Calculated properties

* Al2SiTe(110) surface [I-42d], 18.9 Å thick layer: optB88-vdW calculated smallest direct gap 1.001 eV
* Sn2ZrS6 [P-31m], 2D sheet, 1-layer: evGW0@PBEsol calculated smallest direct gap 2.905 eV
* BiKSSe [R3m]: PBEsol calculated smallest direct gap 1.608 eV
* HgPb2O2Cl2 [C2/m]: LDA calculated smallest direct gap 2.341 eV
* KRbC2(010) surface [Pnma], 5.7 Å thick layer: HSE06 calculated smallest direct gap 3.356 eV
* Nb3TeI7 [P3m1]: HSE06+D3(BJ) calculated smallest direct gap 1.184 eV
* Cd2SeTe [P4/nmm], (100) surface, 4.2 Å film: sX-LDA calculated smallest direct gap 1.049 eV
* SnAgCl3 [R-3]: LAK calculated smallest direct gap 3.354 eV
* CdGeN2, (010)-oriented film, approximately 14 Å thick, indexed in the unit cell of the ordered structure: HSE06 calculated smallest direct gap 2.267 eV
* SnSe [P2_1/m], 2D sheet, thickness of 2 layers: EV93 (remark: doubtful: the cells may differ in a second way, such as a distortion that only some of them made, so their differences needn't come from the stated change) calculated smallest direct gap 1.454 eV [observed: bulk SnSe (Pnma): smallest direct gap 1.3 eV]
* IrCuS2(100) surface [C2/m], 11.7 Å thick layer: SCAN+rVV10 calculated smallest direct gap 0.740 eV
* Mg2CaAsSb(11-20) surface [P3m1], 13.5 Å thick layer: HSE06 calculated smallest direct gap 1.683 eV